vdW-DF-C09 predicts that Cu substituting for In in InTe in Fm-3m (1 in 16) has a N(E) within ~0.4 eV of EF of 0.409 states/eV per atom.

DFT (r2SCAN) predicts that a V_{Ta}× center in tetragonal TaRhZn2 in P4mm, no. 99 (32-atom supercell) has an average outward movement of the atoms coordinating the defect site of -0.034 Å and a largest displacement of a host atom of 0.123 Å.

r²SCAN+rVV10 gives a H_{i}× center in monoclinic Ba2CoSi2O7 in C2/c, no. 15 (24-atom supercell) a M_tot per cell of 5 Bohr magnetons and a highest spin magnetic moment among all atomic sites of 2.532 Bohr magnetons.

DFT (r2SCAN) predicts that Zr2AuAl2 in C2/m has a lattice parameter a of 10.31 Å, a length of lattice vector b of 4.197 Å and a c-axis lattice parameter of 9.924 Å.

DFT (r2SCAN) predicts that orthorhombic Ta4NbMo2 in Cmmm, no. 65 has an average distance from Mo to its 4 nearest neighbors of 2.579 Å.

DFT (r2SCAN) predicts that Pd5PbSb in P4/mmm has a N(E) within ~0.4 eV of EF of 0.396 states/eV per atom.

rev-vdW-DF2 gives tetragonal HfTe in P4/nmm, no. 129 an average volume per atom of 25.3 Å3/atom.

r²SCAN+D3(BJ)-ATM gives the (001) surface of orthorhombic perovskite SrNbO3 (slab thickness = 11.3 Å) a N(E) within ~0.2 eV of EF of 0.405 states/eV per atom.

hybrid DFT (HSE06) gives the (010) surface of monoclinic InGa2As2Sb in Cm, no. 8 (slab thickness = 4.2 Å) a conduction band minimum below the vacuum level of 3.46 eV.

BEEF-vdW predicts that CuAu3 in P63/mmc has a calculated VBM–CBM gap of 0.00 eV. Experiment gives CuAu3 (ordered L1_2, Pm-3m) a band gap of 0 eV (metallic, no gap).

DFT (r2SCAN) predicts that CuAlSSe in Cc has a hole effective mass mh* harmonically averaged over directions of 0.604 m_0.

DFT (r2SCAN) gives monoclinic Sc6WSi7 in C2/c, no. 15 (two solute atoms far from each other) a minimum distance between the two tungsten atoms of 4.954 Å.

DFT (r2SCAN) predicts that CdZn3S3Se in Cm has an average volume per atom of 21.7 Å3/atom.

hybrid DFT (HSE06) gives Co5In2Ni in Cm a calculated VBM–CBM gap of 0.00 eV.

DFT (r2SCAN) predicts that cubic Pd3In7 in Im-3m, no. 229 has a lattice parameter a of 9.512 Å. Experimentally, it has a = 9.428 Å (Ru3Sn7 type, grown from In flux, powder XRD).

DFT (r2SCAN) gives a vanadium atom occupying a Mo lattice site in majindeite (Mg2Mo3O8) (substitution level 1/6) (remark: doubtful: the cells may differ in a second way, such as a distortion that only some of them made, so their differences needn't come from the stated change) a substitution energy of -1.69 eV.

DFT-PBEsol predicts that tetragonal Ru6RhAl7 in P4/mmm, no. 123 has a c33 of 347.6 GPa, a c44 of 131.2 GPa and a ν_VRH of 0.275.

DFT-PBEsol gives Ru substituting for Mn in MnSn2 in I4/mcm (25% Ru) a N(E) within ~0.4 eV of EF of 0.555 states/eV per atom, a spin polarization near the Fermi level of -24.73 %, a M_tot per cell of 7.091 Bohr magnetons and a highest spin magnetic moment among all atomic sites of 3.092 Bohr magnetons.

rSCAN predicts that a Zr_{Pt} center in MgAgAs-type TiPtGe (substitution level 1/8) (remark: doubtful: it includes the strain energy of another functional's geometry) has a substitution energy of 5.61 eV.

DFT (r2SCAN) gives the (100) surface of orthorhombic Mg5In in Amm2, no. 38 (slab thickness = 4.8 Å) (remark: doubtful) a N(E) within ~0.2 eV of EF of 0.600 states/eV per atom.

hybrid DFT (HSE06) predicts that a V_{Sc}× center in tetragonal ScHf4N4 in I4/m, no. 87 (36-atom supercell) has a N(E) within ~0.4 eV of EF of 0.256 states/eV per atom.

r²SCAN+SOC predicts that a Cu_{i}× center in tetragonal Ag3Cu in P4/nmm, no. 129 (32-atom supercell) has a N(E) within ~0.4 eV of EF of 0.267 states/eV per atom.

DFT (r2SCAN) gives InGaTe3 in P21/c an average volume per atom of 34.8 Å3/atom.

BEEF-vdW predicts that orthorhombic Ba3OsRu2Rh3P6 in F222, no. 22 (remark: doubtful: it includes the strain energy of another functional's geometry) has an enthalpy of mixing ΔH_mix from the I-4m2 end members BaRuRhP2 and BaOsRhP2 of -1.715 meV atom⁻¹.

r²SCAN-L predicts that tetragonal AuCu2Zn in P4/mmm, no. 123 has a N(E) within ~0.4 eV of EF of 0.303 states/eV per atom.

DFT (r2SCAN) gives a V_{Zn}× center (site 3 of 3) in monoclinic Hf6CuZn5 in C2/m, no. 12 (24-atom supercell) a N(E) within ~0.4 eV of EF of 0.770 states/eV per atom.

PBEsol+DMFT gives a Co_{Ti}× center in cubic TiMnCoGa in F-43m, no. 216 (32-atom supercell) a long-time d-shell moment in the paramagnet (maximum over sites) of 2.410 Bohr magnetons and a largest instantaneous d-shell magnetic moment of 2.917 Bohr magnetons.

DFT (LDA) gives Ag substituting for Cu (site 1 of 4) in Mg3YCu8 in Cm (1 in 24) a N(E) within ~0.4 eV of EF of 0.452 states/eV per atom.

hybrid DFT (HSE06) predicts that tetragonal ZrSnSe4 in I-4, no. 82 has a calculated largest gap near EF of 1.712 eV and a calculated occupied-unoccupied gap of 1.712 eV.

r²SCAN-L predicts that tetragonal CaPt2Au4 in I4/mmm, no. 139 has an average volume per atom of 19.0 Å3/atom.

DFT-PBEsol gives Zn substituting for Al (site 3 of 4) in Al6PAs5 in Cm (1 in 18) a substitution energy of 1.30 eV.

hybrid DFT (HSE06) gives an As_{Si} center (site 6 of 6) in rhombohedral ordered Sn0.1Ge0.3Si0.6 in R3m, no. 160 (substitution level 1/42) (remark: doubtful: it includes the strain energy of another functional's geometry) a substitution energy of 0.73 eV.